First-principles data

orthorhombic CrSmO3 (Pnma) / r2SCAN+U / formation energy -3.20 eV/atom